Crystal	Symmetry	System	Method	Remark	Net magnetic moment [μB per atom]
Ba3Gd2Se6	#139	-	DFT-HSE06	-	1.3
K2Pd2CoS4	#69	AFM, alternating (010) planes	DFT-HSE06	-	0.0
Co2InAg3Au4	#38	-	DFT-HSE06	not the ground state	0.5
FeNi9Zn2	#123	-	DFT-PBEsol	-	0.5
PuO	#166	-	PBEsol+SOC	-	0.0
TiZrVTe6	#8	-	DFT-HSE06	-	0.2
Na2MnSnSe4	#82	+1.2% [001] uniaxial strain	DFT-PBEsol	-	0.0
hexagonal Ni3In	-	-2.4% [0001] uniaxial strain	DFT-HSE06	-	0.4
NiPd5	C2/m	on the lattice of PtPd5	DFT-PBEsol	-	0.5
NdAuIn3	#107	with the lattice vectors of NdCuIn3	DFT-HSE06	-	0.6
Co2Fe3Ni2	#160	with the lattice vectors of Co2Pd3Ni2	DFT-PBEsol	-	1.8
Ta3MnFe2	#123	-	DFT-PBEsol	doubtful	0.3
MnN2Se2	#164	biaxially strained by +1.5% in the (0001) plane	vdW-DF2	-	0.6
TlCoCl3	P63/mmc	spins 90° spiral	WC	-	0.0
Mn2Fe3In3	#47	-	DFT-r2SCAN	-	1.9
Ca2V2S3O3	#42	-	GAM	not the ground state	0.2